Computed values

Q: What does BLYP give for tetragonal HfZr2Nb2N5 [I4mm, #107]?
A: The DOS near E_F (about ±0.2 eV) is 0.394 states/eV per atom.

Task: estimate the r²SCAN result for monoclinic ordered Hf0.5Zr0.25Ti0.25Si [Pm, #6] (+4.5% biaxial strain in the (001) plane, other dimensions held).
Answer: DOS near E_F (about ±0.2 eV) 0.276 states/eV per atom, strain energy per atom 69.44 meV/atom and half-trace of the in-plane stress tensor (compression negative) 13.54 GPa